PBE run on titanium ruthenium iridium oxide TiRu₂IrO₈ (space group P2/m) finished: volume = 10.8 Å³/atom
PBE run on B2 AuZn, biaxially strained by +2% in the (001) plane, cell otherwise fixed finished: computed band gap = 0.00 eV; vs observed: unstrained AuZn (CsCl type, Pm-3m): band gap 0 eV (a metal, no gap)